Calculations on Se substituting for S (SeS) (site 4 of 6) in a sheet of Sb3AsS6 (1 out of 18) with GGA-PBEsol yield a substitution energy E_sub of 0.14 eV.

Calculations on As substituting for S (AsS) in tetragonal Ag2CuSbS4 in I-42m (1 out of 16) with r2SCAN meta-GGA yield a substitution energy E_sub of 1.09 eV.